Compound, Space group, Case, Theory, Remark, Result
SnNi2Se3, P-3m1, "(0001) surface, 5.1 Å film", DFT-r2SCAN, -, density of states within about 0.2 eV of the Fermi level 0.618 states/eV per atom
BiMnO3, "Pnma, #62", -, CHGNet 0.3.0 (machine-learned potential), doubtful: it relaxed to a cell whose proportions differ from the given one's by over 8%, volume 12.7 Å³ per atom